Simulation summary

When the N_O–H_i center in monoclinic HfO2 (on the O site with 3 Hf neighbours at a mean 2.08 Å, net spin 1 μB at charge +3 and 0 μB at charge +2, in a metastable form at charge +3) is calculated with r²SCAN (remark: it has rearranged away from the named sites; one charge is never the lowest (negative U); the pair isn't bound at some charges; one charge would lose its carrier to a band; the host also self-traps holes; from an extrapolated curve; such barriers missed their lab check, and real ones can be far lower), the classical thermal barrier for hole capture from the 1D configuration-coordinate model, starting charge state +2 is 0.31 eV and the Marcus barrier height for hole trapping at the defect with charge +2 is 0.32 eV.